[r2SCAN+rVV10] parallel bilayer of GaSe-type InS on ZrSe2 in AbC AbbA stacking, sites lettered from the bottom, anions in capitals, strained to a common lattice (remark: not checked against measurements): distance from the top atomic plane of the lower layer to the bottom atomic plane of the upper layer = 3.038 Å, electrostatic potential jump from the vacuum below to the vacuum above = -2.7 mV, interlayer shear mode frequency in the rigid-layer approximation = 15.9 cm-1, interlayer breathing mode of rigid layers = 28.6 cm-1, net number of electrons transferred per unit area from the lower layer to the upper layer = 0.45 ×10¹² cm⁻²
[LDA] SnSSe/HfSe2 heterobilayer (top/bottom) in AbC/AcB stacking, upper layer Se-Sn-S bottom to top, sites lettered from the bottom, anions in capitals, strained to a common lattice (remark: not checked against measurements): distance from the top atomic plane of the lower layer to the bottom atomic plane of the upper layer = 2.875 Å, electrostatic potential jump from the vacuum below to the vacuum above = -222.0 mV, interlayer shear mode frequency in the rigid-layer approximation = 17.2 cm-1, interlayer breathing mode of rigid layers = 32.2 cm-1
[LDA] an antiparallel bilayer of Bi2Se3 in AbCaB CbAcB stacking, sites lettered from the bottom, anions in capitals (remark: not checked against measurements): distance from the top atomic plane of the lower layer to the bottom atomic plane of the upper layer = 2.540 Å, electrostatic potential jump from the vacuum below to the vacuum above = 34.1 mV, interlayer shear mode frequency in the rigid-layer approximation = 13.9 cm-1, interlayer breathing mode of rigid layers = 23.4 cm-1, avg. ESP at upper-layer atoms minus avg. ESP at lower-layer atoms = 24.7 mV
[optB86b-vdW] a bilayer of MoSiGeN4 (N-Ge-N-Mo-N-Si-N from the bottom) on MoSi2N4 in AbBcBbA BaAcAaB stacking, sites lettered from the bottom, anions in capitals, strained to a common lattice (remark: not checked against measurements): distance from the top atomic plane of the lower layer to the bottom atomic plane of the upper layer = 2.846 Å, electrostatic potential jump from the vacuum below to the vacuum above = 632.9 mV, interlayer shear mode frequency in the rigid-layer approximation = 22.4 cm-1, interlayer breathing mode of rigid layers = 33.0 cm-1
[optB86b-vdW] a bilayer of MoSSe (S-Mo-Se from the bottom) on MoSSe (Se-Mo-S from the bottom) in AbA BcB stacking, at +4% biaxial strain, sites lettered from the bottom, anions in capitals (remark: not checked against measurements; sensitive to the choice of valence shells): distance from the top atomic plane of the lower layer to the bottom atomic plane of the upper layer = 2.934 Å
[optB86b-vdW] bilayer of GaSe-type GaInSe2 (Se-Ga-In-Se from the bottom) on SnSe2 in AbC AccA stacking, sites lettered from the bottom, anions in capitals, strained to a common lattice (remark: not checked against measurements; sensitive to the choice of valence shells): distance from the top atomic plane of the lower layer to the bottom atomic plane of the upper layer = 3.085 Å
[rev-vdW-DF2] SnSSe/ZrS2 heterobilayer (top/bottom) in AbC/AcB stacking, upper layer S-Sn-Se bottom to top, sites lettered from the bottom, anions in capitals, strained to a common lattice (remark: not checked against measurements; sensitive to the choice of valence shells): distance from the top atomic plane of the lower layer to the bottom atomic plane of the upper layer = 2.928 Å
[r2SCAN+rVV10] bilayer of BiTeBr (Te-Bi-Br from the bottom) in AbC AbC stacking, sites lettered from the bottom, anions in capitals: distance from the top atomic plane of the lower layer to the bottom atomic plane of the upper layer = 3.141 Å, interlayer shear mode frequency in the rigid-layer approximation = 12.4 cm-1, interlayer breathing mode of rigid layers = 21.4 cm-1
[optB86b-vdW] bilayer of α-In2Se3-type Ga2Te3 (fourfold side up) on α-In2Se3-type Ga2Te3 (fourfold side down) in AbBcA AbCcA stacking, sites lettered from the bottom, anions in capitals (remark: not checked against measurements; rough, as the gap is nearly or fully closed; a layer's own planes slip at some shifts, so it may keep its form only by symmetry; sensitive to the choice of valence shells): distance from the top atomic plane of the lower layer to the bottom atomic plane of the upper layer = 4.050 Å
[r2SCAN+rVV10] bilayer of GaSe-type GaInS2 (S-In-Ga-S from the bottom) on GaSe-type GaInS2 (S-Ga-In-S from the bottom) in AbbA BccB stacking, sites lettered from the bottom, anions in capitals (remark: not checked against measurements): distance from the top atomic plane of the lower layer to the bottom atomic plane of the upper layer = 3.083 Å, electrostatic potential jump from the vacuum below to the vacuum above = 2.5 mV, interlayer shear mode frequency in the rigid-layer approximation = 14.6 cm-1, interlayer breathing mode of rigid layers = 27.7 cm-1, avg. ESP at upper-layer atoms minus avg. ESP at lower-layer atoms = 2.3 mV, net number of electrons transferred per unit area from the lower layer to the upper layer = 0.18 ×10¹² cm⁻²
[LDA] HfSSe (Se-Hf-S from the bottom) on ZrS2 bilayer in AbC AbC stacking, sites lettered from the bottom, anions in capitals, strained to a common lattice (remark: not checked against measurements): distance from the top atomic plane of the lower layer to the bottom atomic plane of the upper layer = 2.801 Å, electrostatic potential jump from the vacuum below to the vacuum above = 86.6 mV, interlayer shear mode frequency in the rigid-layer approximation = 21.4 cm-1, interlayer breathing mode of rigid layers = 40.5 cm-1
[optB86b-vdW] bilayer of ZrSSe (Se-Zr-S from the bottom) on ZrSSe (S-Zr-Se from the bottom) in AbC AcB stacking, sites lettered from the bottom, anions in capitals (remark: not checked against measurements; sensitive to the choice of valence shells): distance from the top atomic plane of the lower layer to the bottom atomic plane of the upper layer = 3.074 Å
[LDA] bilayer of GaSe-type GaInSe2 (Se-In-Ga-Se from the bottom) on GaSe-type GaInSe2 (Se-Ga-In-Se from the bottom) in AbbA BaaB stacking, sites lettered from the bottom, anions in capitals (remark: not checked against measurements): distance from the top atomic plane of the lower layer to the bottom atomic plane of the upper layer = 2.992 Å, interlayer shear mode frequency in the rigid-layer approximation = 12.5 cm-1, interlayer breathing mode of rigid layers = 25.9 cm-1
[optB86b-vdW] bilayer of PtSSe (Se-Pt-S from the bottom) on PtSSe (S-Pt-Se from the bottom) in AbC AbC stacking, sites lettered from the bottom, anions in capitals (remark: not checked against measurements; sensitive to the choice of valence shells): distance from the top atomic plane of the lower layer to the bottom atomic plane of the upper layer = 2.843 Å
[optB86b-vdW] parallel-stacked bilayer MgI2 (AbC AbC), sites lettered from the bottom, anions in capitals (remark: not checked against measurements; sensitive to the choice of valence shells): distance from the top atomic plane of the lower layer to the bottom atomic plane of the upper layer = 3.502 Å